{"compound": "NaLiPo", "space_group": "No. 129", "system": "cadmium incorporated on the lithium sublattice, 1 out of 8", "method": "GGA-PBEsol", "substitution energy [eV]": 1.87}
{"compound": "beta-mercury sulfide", "space_group": "No. 216", "system": "chlorine incorporated on the sulfur sublattice, 1 out of 16", "method": "vdW-DF3-opt1", "remark": "doubtful", "substitution energy [eV]": -0.45}
{"compound": "L12 TiIr3", "system": "yttrium incorporated on the titanium sublattice, 1 out of 8", "method": "r²SCAN", "substitution energy [eV]": 1.60}
{"compound": "Hf4PdGa", "space_group": "P4/mcc", "system": "Ni substituting for Pd, 1 in 4", "method": "HSE", "substitution energy [eV]": 0.74}
{"compound": "MgPtAl5", "space_group": "No. 123", "system": "gallium incorporated on the aluminum sublattice (11-fold site), 1 out of 20", "method": "r²SCAN+SOC", "substitution energy [eV]": 0.19}
{"compound": "Hf6PdAs2", "space_group": "No. 157", "system": "tantalum incorporated on the hafnium sublattice (4-fold site), 1 out of 18", "method": "HSE", "substitution energy [eV]": 0.48}
{"compound": "L12 Pd3Sn", "space_group": "No. 221", "system": "molybdenum incorporated on the palladium sublattice, 1 out of 24", "method": "MACE-MPA-0+D3(BJ) (machine-learned potential)", "substitution energy [eV]": 1.98}
{"compound": "V12Al3Ge", "space_group": "No. 47", "system": "gallium incorporated on the aluminum sublattice (site 2 of 2), 1 out of 6", "method": "HSE", "remark": "doubtful: the cell isn't fully relaxed", "substitution energy [eV]": -0.22}
{"compound": "Rb2K2CdP2", "space_group": "No. 166", "system": "barium incorporated on the rubidium sublattice, 1 out of 8", "method": "HSE", "substitution energy [eV]": -0.33}
{"compound": "AlB2-type zirconium diboride", "system": "aluminum incorporated on the boron sublattice, 1 out of 16", "method": "PET-OMAD-S (machine-learned potential)", "substitution energy [eV]": 3.18}
{"compound": "SnTe3", "space_group": "No. 123", "system": "arsenic incorporated on the tin sublattice, 1 out of 8", "method": "WC", "remark": "doubtful: it includes the strain energy of another functional's geometry", "substitution energy [eV]": 1.11}
{"compound": "Ti2Co3Ni", "space_group": "No. 166", "system": "hafnium incorporated on the titanium sublattice, 1 out of 8", "method": "GGA-PBEsol", "substitution energy [eV]": -0.28}
{"compound": "IrSn", "space_group": "No. 164", "system": "ruthenium incorporated on the iridium sublattice, 1 out of 18", "method": "r²SCAN", "substitution energy [eV]": 0.75}
{"compound": "Ca2CrTaO6", "space_group": "No. 12", "system": "lead incorporated on the chromium sublattice, 1 out of 4", "method": "GGA-PBEsol", "remark": "not the ground state", "substitution energy [eV]": 4.98}
{"compound": "VNiSi", "space_group": "P3m1", "system": "As substituting for Si (next to 4 Ni), 1 in 12", "method": "PET-OMat-S (machine-learned potential)", "substitution energy [eV]": 0.53}
{"compound": "NbS2Br2", "system": "tellurium incorporated on the bromine sublattice in a sheet, 1 out of 12", "method": "r²SCAN", "substitution energy [eV]": 1.99}
{"compound": "ordered In0.25Ga0.75Se", "system": "aluminum incorporated on the gallium sublattice (site 3 of 3) in a sheet, 1 out of 12", "method": "vdW-DF3-opt2", "remark": "doubtful: it includes the strain energy of another functional's geometry", "substitution energy [eV]": -0.46}
{"compound": "Ac2PH2Br", "space_group": "No. 164", "system": "selenium incorporated on the bromine sublattice, 1 out of 4", "method": "PET-MAD-S 1.6 (machine-learned potential)", "substitution energy [eV]": 0.00}
{"compound": "ZrZnInAl", "space_group": "No. 47", "system": "silver incorporated on the indium sublattice, 1 out of 8", "method": "WC", "remark": "doubtful: it includes the strain energy of another functional's geometry", "substitution energy [eV]": -0.20}
{"compound": "Zr2Rh2Ag", "space_group": "No. 127", "system": "hafnium incorporated on the zirconium sublattice, 1 out of 12", "method": "r²SCAN+SOC", "remark": "doubtful: it includes the strain energy of another functional's geometry", "substitution energy [eV]": -0.05}
{"compound": "Cs2Sb2Al2O7", "space_group": "P-3m1", "system": "K substituting for Cs, 1 in 6", "method": "HSE", "remark": "doubtful: it includes the strain energy of another functional's geometry", "substitution energy [eV]": -0.02}
{"compound": "B1 calcium oxide", "system": "silver incorporated on the calcium sublattice, 1 out of 27", "method": "HSE", "remark": "doubtful: it includes the strain energy of another functional's geometry", "substitution energy [eV]": 6.78}
{"compound": "NbO (niobium monoxide)", "space_group": "No. 221", "system": "fluorine incorporated on the oxygen sublattice, 1 out of 12", "method": "r²SCAN", "substitution energy [eV]": 1.75}
{"compound": "Bi2Si3O9", "space_group": "No. 176", "system": "germanium incorporated on the oxygen sublattice (next to 2 Si), 1 out of 18", "method": "GGA-PBEsol", "substitution energy [eV]": 7.55}
{"compound": "Sn2TiO4", "space_group": "No. 135", "system": "sodium incorporated on the tin sublattice, 1 out of 8", "method": "LDA", "remark": "doubtful: it includes the strain energy of another functional's geometry", "substitution energy [eV]": -0.37}
{"compound": "TiAl3-type TaPd3", "system": "molybdenum incorporated on the palladium sublattice (site 1 of 2), 1 out of 27", "method": "r²SCAN", "substitution energy [eV]": 1.68}
{"compound": "NbPd5Zn", "space_group": "No. 123", "system": "lithium incorporated on the zinc sublattice, 1 out of 4", "method": "r²SCAN", "substitution energy [eV]": 0.80}
{"compound": "Na2Al2SSe3", "space_group": "No. 5", "system": "antimony incorporated on the sulfur sublattice, 1 out of 6", "method": "r²SCAN", "substitution energy [eV]": 3.37}
{"compound": "AgInTe2 (silver indium telluride)", "space_group": "No. 33", "system": "zinc incorporated on the indium sublattice, 1 out of 8", "method": "GGA-PBEsol", "substitution energy [eV]": 0.30}
{"compound": "Cd2Si2PAs3", "space_group": "C2", "system": "Ge substituting for P, 1 in 4", "method": "GGA-PBEsol", "substitution energy [eV]": 1.34}
{"compound": "Co2HfSi2", "space_group": "No. 139", "system": "sodium incorporated on the hafnium sublattice, 1 out of 5", "method": "r²SCAN+SOC", "substitution energy [eV]": 2.64}
{"compound": "C15 LaRh2", "space_group": "No. 227", "system": "nickel incorporated on the rhodium sublattice, 1 out of 16", "method": "r²SCAN", "substitution energy [eV]": 0.45}